With optB88-vdW, we obtain for Al$_3$As$_2$P (Cc) (remark: doubtful) an effective mass of electrons of 0.32 m_0.